We ran PBE+U on IrCoPt₂O₆ (Cmmm, #65) and found that its lattice constant a is 7.137 Å, its lattice constant b is 10.14 Å and its lattice constant c is 3.178 Å.

When BaTl₂ (P6/mmm, #191) is calculated with DFT (PBEsol) (remark: doubtful: it relaxed to a cell whose proportions differ from the given one's by over 8%), the volume is 32.9 Å³ per atom.